First-principles data

- BaNa4KSb3 (space group #123): r2SCAN+rVV10 net spin moment 0.0 μB/atom